According to HSEsol, LaGdPt2Bi2 (space group P-4m2) (1 + 1 superlattice) has a max. atomic spin moment ms of 6.930 μ_B.
According to PBE+D3(BJ), a sheet of BiSbSeTe2 (two layers, parallel, Te over Se) (remark: doubtful) has an electron affinity χ of 4.41 eV.